Computed values

Ag2HgSn2Br6 (space group P-1); r²SCAN+rVV10; zz component of the Hg electric-field-gradient tensor in its principal axis system -6.07 ×10²¹ V/m²; (Vxx − Vyy)/Vzz at the Hg site 0.23; abs(CQ) for Hg 56.8 MHz; highest nuclear quadrupole resonance frequency of mercury 28.6 MHz
Co(CO3)(O2) (space group P1); r²SCAN+U+rVV10; in-plane electron mass 9.7 m_e; electron effective mass for density of states calculations 9.8 m_e; NC (300 K) 7.7e+20 cm⁻³; ΔE to next CB (same spin) 0.03 eV; energy offset to the CBM of the other spin channel 1.67 eV; hole effective mass 3.7 m_e
tetragonal Ir₂SnSi₂ (space group I4/mmm), 193Ir Mössbauer parameters; DFT (r2SCAN); ΔEQ(Ir) -2.63 mm/s; zz component of the Ir electric-field-gradient tensor in its principal axis system -17.0 ×10²¹ V/m²; (Vxx − Vyy)/Vzz at the Ir site 0.00
Ba5Ta4O15 (space group P-3m1), C on O's site, site 3e at 0.5 0 0, in the growth that favours it most; r²SCAN with HSE06 band edges (remark: further charges may be stable); E_form at the VBM (q = +4) -4.85 eV; E_form at the VBM (q = +3) -2.35 eV; E_form at the VBM (q = +2) -0.56 eV; E_form at the VBM (q = +1) 1.74 eV
orthorhombic Ba₂Sn (space group Pnma), p-type carriers; HSE06 + SOC; maximum PF/τ at room temperature 4.6 ×10¹⁰ W/(m K² s); maximum PF/τ at 600 K 12 ×10¹⁰ W/(m K² s); maximum PF/τ at 900 K 18 ×10¹⁰ W/(m K² s)
rhombohedral Cs₂BaOs₃O₁₂ (space group R-3m), 189Os Mössbauer parameters; DFT (r2SCAN); eQV_zz(Os) -19.18 mm/s; zz component of the Os electric-field-gradient tensor in its principal axis system -26.9 ×10²¹ V/m²; (Vxx − Vyy)/Vzz at the Os site 0.33
monoclinic CaV₂O₆ (space group C2/m), using the r²SCAN-relaxed structure; G0W0 from PBE; calculated energy band gap 4.90 eV
tetragonal Ga₄Sb₃As (space group I-42m), point defect V_Ga; hybrid DFT (HSE06) (remark: further charges may be stable); E(+/-) - E_VBM 0.12 eV; E_CBM - E(+/-) 0.76 eV
Ca5Ge2Sb (space group I4/mcm); DFT (r2SCAN); ⟨V_Bader⟩(Ca) 16.4 Å3; ⟨V_Bader⟩(Ge) 39.6 Å3; ⟨V_Bader⟩(Sb) 56.8 Å3
tetragonal CsK₂IrO₄ (space group I4/mmm), 193Ir Mössbauer parameters; DFT (r2SCAN); ΔEQ(Ir) 4.04 mm/s; zz component of the Ir electric-field-gradient tensor in its principal axis system 26.2 ×10²¹ V/m²; (Vxx − Vyy)/Vzz at the Ir site 0.00
rhombohedral RbTmO₂ (space group R-3m), point defect Cl_O, defect formation energy minimized over growth conditions; r²SCAN with HSE06 band edges (remark: further charges may be stable); formation energy for EF in the middle of the band gap 1.85 eV
triclinic PdTeI₂ (space group P-1); HSE06 + SOC; intrinsic thermopower along the third most conductive direction at room temperature 18 μV K⁻¹; intrinsic thermopower along the third most conductive direction at 600 K 24 μV K⁻¹; intrinsic thermopower along the third most conductive direction at 900 K 3 μV K⁻¹
TaPt6Al (space group P4/mmm); DFT (r2SCAN); zz component of the Ta electric-field-gradient tensor in its principal axis system 0.40 ×10²¹ V/m²; abs(CQ) for Ta 30.9 MHz; highest nuclear quadrupole resonance frequency of tantalum 6.62 MHz
AmPd2Au3 (space group P6/mmm), 197Au Mössbauer spectrum; DFT (r2SCAN); ΔEQ(Au) -2.86 mm/s; zz component of the Au electric-field-gradient tensor in its principal axis system -23.7 ×10²¹ V/m²; (Vxx − Vyy)/Vzz at the Au site 0.94
Ca2IrAgC (space group P4/mmm); DFT (r2SCAN); abs(CQ) for Ir 1765 MHz; highest nuclear quadrupole resonance frequency of iridium 882 MHz; zz component of the Ag electric-field-gradient tensor in its principal axis system 0.41 ×10²¹ V/m²; (Vxx − Vyy)/Vzz at the Ag site 0.00
amorphous SbTe (atomic ratio Sb:Te = 40:60); r²SCAN+rVV10 (remark: a learned potential made the glass; the Young's modulus and mean bond length missed their lab checks); mean number of nearest neighbours 2.672
PdSn₄/GaP(001) stack; DFT (r2SCAN); interface energy per unit area 0.73 J m⁻²
FePd6Bi (space group P4/mmm); r²SCAN + SOC; magneto-crystalline anisotropy energy density K_MCA -0.37 MJ/m³; E_MAE -0.29 meV per magnetic atom
cubic YZnF₆ (space group Fm-3m); hybrid DFT (HSE06); calculated energy band gap 0.44 eV
YZrIrO6 (space group P-31c); DFT (r2SCAN); zz component of the Ir electric-field-gradient tensor in its principal axis system 19.7 ×10²¹ V/m²; (Vxx − Vyy)/Vzz at the Ir site 0.25; abs(CQ) for Ir 389 MHz; highest nuclear quadrupole resonance frequency of iridium 197 MHz
monoclinic SrVHTeO₆ (space group P2₁/c), for T = 300 K; DFT (r2SCAN); percentage contribution of four-phonon processes to the scattering of heat-carrying phonons 7; tunnelling contribution as a percentage of thermal conductivity 25
tetragonal PdTiO₄ (space group I4₁md), point defect Tiᵢ, Δμ from equilibrium with the host's decomposition products; r²SCAN with HSE06 band edges (remark: further charges may be stable); E_form at the VBM (q = +4) -2.70 eV; E_form at the VBM (q = +3) -1.16 eV; E_form at the VBM (q = +2) 0.19 eV
monoclinic La₃AuO₆ (space group P2/m), for T = 300 K; DFT (r2SCAN); percentage contribution of four-phonon processes to the scattering of heat-carrying phonons 14; tunnelling contribution as a percentage of thermal conductivity 13
trigonal Cs₃NaHg₂H₈ (space group P-3m1); DFT (r2SCAN); abs(CQ) for Hg 198 MHz; highest nuclear quadrupole resonance frequency of mercury 98.8 MHz
rhombohedral La₃MnPt₈ (space group R3m); r²SCAN + SOC; orbital contribution to the Mn magnetic moment with spins oriented along the c axis 0.007 μ_B; m_orb(Mn) for M ∥ a 0.019 μ_B
orthorhombic BaLaAuS₃ (space group Pnma); r²SCAN+rVV10; zz component of the Au electric-field-gradient tensor in its principal axis system -12.6 ×10²¹ V/m²; (Vxx − Vyy)/Vzz at the Au site 0.72; abs(CQ) for Au 166 MHz; highest nuclear quadrupole resonance frequency of gold 90.0 MHz
rhombohedral EuAg₄Sb₂ (space group R-3m); r²SCAN+U; Curie-Weiss temperature θCW 6.3 K
monoclinic BaHgBe₂F₈ (space group C2/m); DFT (r2SCAN); zz component of the Hg electric-field-gradient tensor in its principal axis system -19.6 ×10²¹ V/m²; (Vxx − Vyy)/Vzz at the Hg site 0.63
rhombohedral CuAuF₆ (space group R-3), for T = 300 K; DFT (r2SCAN); cubic anharmonic force as a percentage of the harmonic force at classical thermal displacements 22; percentage contribution of four-phonon processes to the scattering of heat-carrying phonons 7; tunnelling contribution as a percentage of thermal conductivity 6
Sc₃W/a-SiO₂; DFT (r2SCAN) (remark: a learned potential made the glass; the effective work function missed its lab check); work of separation with slabs frozen at the interface geometry 3.379 J m⁻²
monoclinic AuTiF₆ (space group C2/m); r²SCAN+U+rVV10; zz component of the Au electric-field-gradient tensor in its principal axis system -20.2 ×10²¹ V/m²; (Vxx − Vyy)/Vzz at the Au site 0.17; abs(CQ) for Au 268 MHz; highest nuclear quadrupole resonance frequency of gold 134 MHz
tetragonal WSi₂(001) contact on orthorhombic PdSe₂(001); r²SCAN+rVV10 with HSE06 band edges (remark: this method failed a lab check: a barrier's change between two metals on one substrate); Ec − EF at the interface 0.25 eV